Calculated properties

In at the Σ17 (530)[001] symmetric tilt grain boundary in bcc Mo, one solute atom per 0.87 nm² by RPBE (remark: the same calculation in r2SCAN missed its lab check) -> solute segregation energy to the lowest-energy site from a substitutional site in bulk Mo (negative if bound) -0.77 eV
Zn at the CSL interface of Mo(110) with two graphene layers, solute substituted into the most open Mo site, one per 1.12 nm², 16:22 surface cells matched, rotation angle 6.2°, graphene strains -0.1% and -2.6% by r²SCAN+rVV10 (remark: not checked against measurements; an idealized interface, with no sites tried inside the graphene) -> energy of the segregated solute minus that of the solute on a substitutional site in bulk Mo -1.00 eV